Formula; Case; Functional; Remark; Coverage-averaged reaction energy, 0 → this coverage [eV]
bare buckled-dimer Si(100), p(2×2) cell, following fluorine adsorption to 5.1 × 10¹⁴ cm⁻²; reaction F(g) → F(surface), in-plane supercell area: 1.18 nm2; HSE06//r²SCAN+rVV10; r2SCAN+rVV10 missed its lab check on metals; -5.55